InGa2BSb3P (Cm), +2% biaxial strain in the (010) plane | CAM-B3LYP (remark: doubtful: the cell isn't fully relaxed) | energy difference ΔE with respect to the unstrained lattice: 10.49 meV per atom | mean in-plane stress (negative in compression): 3.216 GPa
Al4MgSr (P6/mmm), +2% uniaxial deformation along [11-20] | DFT-r2SCAN (remark: doubtful: the k-mesh, or the interpolation on it, may be too coarse) | energy difference ΔE with respect to the unstrained lattice: 0.920 meV per atom | uniaxial normal stress (compression negative): 0.865 GPa
AlN (Fm-3m), -2.4% biaxial strain in the (001) plane | WC | energy difference ΔE with respect to the unstrained lattice: 16.58 meV per atom | mean in-plane stress (negative in compression): -14.06 GPa
Cd2SiS4 (I-42m), +2% uniaxial deformation along [100] | vdW-DF3-opt1 | energy difference ΔE with respect to the unstrained lattice: 0.824 meV per atom | uniaxial normal stress (compression negative): 0.563 GPa
TlAgTe (Pnma), +1.6% (001) biaxial strain | r²SCAN+rVV10 | energy difference ΔE with respect to the unstrained lattice: 1.229 meV per atom | mean in-plane stress (negative in compression): 0.439 GPa
3R-molybdenum diselenide, +1.2% (0001) biaxial strain | vdW-DF-cx | energy difference ΔE with respect to the unstrained lattice: 3.878 meV per atom | mean in-plane stress (negative in compression): 2.525 GPa
Mg3BN3 (P63/mmc), +1.5% biaxial strain in the (0001) plane | DFT-PBEsol | energy difference ΔE with respect to the unstrained lattice: 3.512 meV per atom | mean in-plane stress (negative in compression): 3.058 GPa
ScSnSbTe4 (R3m), -2% uniaxial strain along [0001] | r²SCAN+rVV10 | energy difference ΔE with respect to the unstrained lattice: 1.764 meV per atom | uniaxial normal stress (compression negative): -0.921 GPa
ZnMoN2 (P63mc), +2% biaxial strain in the (10-10) plane | DFT-HSE06 | energy difference ΔE with respect to the unstrained lattice: 15.38 meV per atom | mean in-plane stress (negative in compression): 11.43 GPa
Cu2Ni (P-3m1), +0.75% uniaxial deformation along [11-20] | CHGNet 0.3.0 (machine-learned potential) | energy difference ΔE with respect to the unstrained lattice: 0.264 meV per atom | uniaxial normal stress (compression negative): 1.002 GPa
AlGaBP3 (P3m1), -0.75% (0001) biaxial strain | MACE-MPA-0 (machine-learned potential) | energy difference ΔE with respect to the unstrained lattice: 1.091 meV per atom | mean in-plane stress (negative in compression): -1.307 GPa
ZnSnF6 (R-3), -3% biaxial strain in the (0001) plane | PET-OMat-S (machine-learned potential) | energy difference ΔE with respect to the unstrained lattice: 2.235 meV per atom | mean in-plane stress (negative in compression): -0.859 GPa
Al3InAs4 (P-43m), +0.8% uniaxial deformation along [001] | DFT-r2SCAN | energy difference ΔE with respect to the unstrained lattice: 0.348 meV per atom | uniaxial normal stress (compression negative): 0.591 GPa
In5As2Sb3 (R3m), (11-20)-plane biaxial strain: +1.5%, cell clamped out of plane | PET-OMAD-S (machine-learned potential) | energy difference ΔE with respect to the unstrained lattice: 4.734 meV per atom | mean in-plane stress (negative in compression): 1.514 GPa
ZnN6 (C2), [100] axis strained by +3%, remaining dimensions unchanged | DFT-PBEsol | energy difference ΔE with respect to the unstrained lattice: 1.449 meV per atom | uniaxial normal stress (compression negative): 1.076 GPa
AuTlI2 (C2/m), -0.5% uniaxial deformation along [001] | DFT-PBEsol | energy difference ΔE with respect to the unstrained lattice: 0.040 meV per atom | uniaxial normal stress (compression negative): -0.070 GPa
SiGe3 (R3m), +1.5% (0001) biaxial strain | DFT-r2SCAN | energy difference ΔE with respect to the unstrained lattice: 5.791 meV per atom | mean in-plane stress (negative in compression): 2.724 GPa
Hg2PdRb2Cl8 (C2/m), +1.5% shear deformation between [010] and [001] | mBEEF | energy difference ΔE with respect to the unstrained lattice: 0.083 meV per atom | τ_shear: 0.053 GPa
tialite (aluminium titanate), -0.75% (100) biaxial strain | rigid-ion Morse (force field) (remark: doubtful: it relaxed to a cell whose proportions differ from the given one's by over 8%) | energy difference ΔE with respect to the unstrained lattice: 0.746 meV per atom | mean in-plane stress (negative in compression): -1.616 GPa
AgLi4Cl5 (R3m), +2% uniaxial deformation along [1-100] | r²SCAN+D4 | energy difference ΔE with respect to the unstrained lattice: 0.521 meV per atom | uniaxial normal stress (compression negative): 0.401 GPa
Sn2TiZr5 (I4/mmm), +4.5% shear deformation between [001] and [110] | PET-OMat-S (machine-learned potential) | energy difference ΔE with respect to the unstrained lattice: 7.967 meV per atom | τ_shear: 2.565 GPa
Ru2SrO6 (P-31m), (10-10)-plane biaxial strain: +1.6%, cell clamped out of plane | DFT-HSE06 (remark: doubtful: the cell isn't fully relaxed) | energy difference ΔE with respect to the unstrained lattice: 4.115 meV per atom | mean in-plane stress (negative in compression): 3.177 GPa
Mo3SSe4Te (Cm), -2.4% biaxial strain in the (100) plane | GFN1-xTB (tight binding) (remark: doubtful: it relaxed to a cell whose proportions differ from the given one's by over 8%) | energy difference ΔE with respect to the unstrained lattice: 8.432 meV per atom | mean in-plane stress (negative in compression): -3.093 GPa
Mg7Se2Te5 (R3m), +5.4% shear deformation between [11-20] and [0001] | DFT-r2SCAN | energy difference ΔE with respect to the unstrained lattice: 3.558 meV per atom | τ_shear: 0.670 GPa